Computed values

tetragonal Sr<sub>4</sub>BiP<sub>2</sub> (I-42d), La<sub>Sr</sub> center, 1 out of 16; HISS; density of states within about 0.4 eV of the Fermi level 0.534 states/eV per atom
tetragonal LaTiPO (P4/nmm), Y<sub>La</sub> center, 1 out of 8; HSE12; density of states within about 0.4 eV of the Fermi level 0.291 states/eV per atom
rhombohedral Ba<sub>2</sub>Pd<sub>6</sub>AuB (R-3m), Pd<sub>Au</sub><sup>0</sup> center, calculated in a cell of 40 atoms; DFT-HSE06; density of states within about 0.4 eV of the Fermi level 0.193 states/eV per atom
tetragonal Sc<sub>2</sub>CuGa<sub>2</sub> (P4/mbm); HISS; density of states within about 0.4 eV of the Fermi level 0.462 states/eV per atom
trigonal Ca<sub>2</sub>LaSe<sub>3</sub> (P-3m1), B<sub>i</sub><sup>0</sup> center, calculated in a cell of 24 atoms; DFT-r2SCAN; density of states within about 0.4 eV of the Fermi level 0.213 states/eV per atom
TaNb14Rh (P4/mmm); DFT-r2SCAN; density of states within about 0.4 eV of the Fermi level 1.113 states/eV per atom
monoclinic Pd<sub>5</sub>Sn (C2/m); DFT-PBEsol; density of states within about 0.4 eV of the Fermi level 0.812 states/eV per atom
BaCaPtAl (R3m), Au substituting for Pt, 25% Au; DFT-HSE06; density of states within about 0.4 eV of the Fermi level 0.742 states/eV per atom
cubic ZrCu<sub>4</sub>Zn (F-43m); DFT-HSE06; density of states within about 0.4 eV of the Fermi level 0.265 states/eV per atom
β1-Cu3Al (Fm-3m); AM05; density of states within about 0.4 eV of the Fermi level 0.269 states/eV per atom
Ni3In (P63/mmc); r²SCAN+rVV10; density of states within about 0.4 eV of the Fermi level 0.832 states/eV per atom; spin polarisation near the Fermi level -42.74 %; largest spin moment on one atom 0.306 μB
orthorhombic Y<sub>6</sub>Ir<sub>3</sub>Co<sub>2</sub>NiZn<sub>3</sub> (Imm2); SOGGA; density of states within about 0.4 eV of the Fermi level 0.698 states/eV per atom